Compound & System & Method & Remark & Energy relative to the preferred form with site symmetry -3 [eV] & ⟨d$_{NN}$⟩ around Bi [angstrom] & Distance from Bi to its closest neighboring atom [angstrom] & Maximum nearest-neighbour distance of Bi [angstrom] & Displacement of the Bi atom from its ideal lattice site [angstrom] \\
\hline
Bi-substituted In$_{2}$O$_{3}$ (Ia-3, 3.12% of In atoms replaced, dopant density 9.5×10²⁰ cm⁻³) & periodic array of neutral dopants, site beside 6 O, at the undoped r2SCAN lattice, a competing form, moved to the site beside 6 O, site symmetry 2 & DFT-r2SCAN & not checked against measurements & 0.02 & 2.314 & 2.252 & 2.365 & 0.03 \\